DFT results

Calculations on YAg2Zn2 [I4/mmm] with PBEsol yield a volume of 18.6 Å³/atom.
With r²SCAN, we obtain for Zr2InN [R-3m] an electronic DOS in a window of about ±0.2 eV centered on the Fermi energy of 0.425 states/eV per atom, an avg. Fermi velocity v_F of 4.155 10⁵ m/s, an isotropically averaged Drude plasma energy of 3.877 eV, a basal-plane Drude plasma energy ħω_p of 3.942 eV, an unscreened plasma frequency along c of 3.742 eV and a ⟨ρλ⟩ (orientational average) of 17.74 10⁻¹⁶ Ω m².
Calculations on Hg2SSe [P-4m2] with r²SCAN yield a formation energy of -0.24 eV per atom.
Experimentally, MgSeO4 (phase not stated) has a formation enthalpy of -968.51 kJ/mol (298 K). With PBEsol, we obtain for MgSeO4 (magnesium selenate) [I-4] a formation energy of -1.43 eV per atom.
Calculations on Na2SrPbI6 [R3] with PBEsol (remark: doubtful) yield an electron band mass of 1.19 m_0.
With TASK, we obtain for Hf2H4Se3S [Cm] (remark: doubtful) a harmonic mean of the directional hole effective masses of 0.361 m_0.
With r2SCAN+D4, we obtain for La2Bi2O4SeS [Pm] a volume of 20.6 Å³/atom.
Calculations on YPt2In [Fm-3m] with HSE06 yield a computed band gap of 0.00 eV.
With optPBE-vdW, we obtain for WZrSi2 [P21/m] (on the lattice of WTiSi2) a computed band gap of 0.00 eV.
When Ta2O5 (phase not stated) is measured, the band gap is 4.0 eV. Calculations on B-tantalum pentoxide [C2/c] with PBE0 yield a computed band gap of 5.50 eV.
With r²SCAN, we obtain for Cs3RbPb4Br12 [Pm] a mean interatomic distance between cesium and its 9 nearest neighbouring atoms of 3.768 Å and a mean interatomic distance between rubidium and its 9 nearest neighbouring atoms of 3.673 Å.
Calculations on CdZn2SeTe2 [P2] (+1.2% uniaxial strain along [010]) with r²SCAN (remark: without LO-TO splitting) yield an ω_max(Γ) of 196 1/cm.
Calculations on C7Ge4Si [P3m1] with HSE06 yield a volume of 11.1 Å³/atom.
With optB88-vdW, we obtain for Ni2CuIn3 [Cmmm] an electronic DOS in a window of about ±0.2 eV centered on the Fermi energy of 0.470 states/eV per atom.
Calculations on orthorhombic magnesium silicon nitride (+2.4% uniaxial deformation along [100]) with r²SCAN yield an E(ε) − E(0) of 4.951 meV/atom and a uniaxial stress (+ tensile, − compressive) of 6.308 GPa.
With PET-OMat-S (machine-learned potential), we obtain for hcp cadmium (3 GPa) (remark: doubtful: it relaxed to a cell whose proportions differ from the given one's by over 8%; without LO-TO splitting) an ω_max(Γ) of 141 1/cm.
With OFR2, we obtain for NbPt3 [P63/mmc] (on the lattice of NbIr3) a computed band gap of 0.00 eV.
With PBEsol, we obtain for In4GaP3Sb2 [R3m] (-0.8% (11-20) biaxial strain) a computed band gap of 0.00 eV.
With PBEsol, we obtain for La2Zn2I [P-6m2] an in-plane ρλ product of 20.13 10⁻¹⁶ Ω m², a product of resistivity and electron mean free path along the c direction of 15.50 10⁻¹⁶ Ω m², a ν_VRH of 0.250, a longitudinal sound speed in the polycrystalline material of 3.784 km/s, a polycrystalline transverse sound velocity of 2.184 km/s and a θ_D^el of 240.3 K.
With r2SCAN+D3(BJ), we obtain for Ga2TeSe [P-6m2] (+2.4% uniaxial strain along [11-20], other dimensions held) (remark: without LO-TO splitting) an ω_max(Γ) of 295 1/cm.
Calculations on ordered Cd0.5Zn0.5Se [P63mc] with r²SCAN (remark: doubtful) yield a c-axis κ_lat at 300 K of 4.819 W/m-K.
With vdW-DF3-opt2, we obtain for Ta2NbC2Si [I4mm] a formation energy of -0.37 eV per atom.
With PET-OMat-S (machine-learned potential), we obtain for Sc6BiAs2Se3 [C2/m] a lowest zone-center optical phonon frequency (negative if imaginary) of 58.07 1/cm.
With PBEsol, we obtain for Sn5SiO12 [Cm] an electron band mass of 0.30 m_0.
Calculations on SrCaAu2Ga2 [P-3m1] (+1.5% uniaxial deformation along [1-100]) with r²SCAN yield a volume of 23.3 Å³/atom.
Calculations on alpha-magnesium hydride [P42/mnm] (3 GPa) with rSCAN yield a computed band gap of 4.36 eV.
With LDA, we obtain for Ga2S2Te [Cc] (+1.5% uniaxial deformation along [100]) an E(ε) − E(0) of 1.018 meV/atom and a uniaxial stress (+ tensile, − compressive) of 0.874 GPa.
Calculations on Cd4ZnTe5 [Imm2] with r²SCAN yield a lowest zone-center optical phonon frequency (negative if imaginary) of 30.53 1/cm, an orientation-averaged phonon thermal conductivity at 300 K of 4.318 W/m-K and a κ_l,avg (300 K, no isotope scattering) of 4.375 W/m-K.
With r²SCAN, we obtain for Cs2NbF4 [I4/mmm] an electronic DOS in a window of about ±0.2 eV centered on the Fermi energy of 0.835 states/eV per atom.
Calculations on K2CdCl4 [C2/m] with r²SCAN (remark: doubtful) yield a harmonic mean of the directional hole effective masses of 1.414 m_0.
Calculations on InGeSb [P63mc] with r²SCAN yield a volume of 26.6 Å³/atom.
With PBEsol, we obtain for CaGaTaO5 [C2/c] an electron band mass of 0.72 m_0.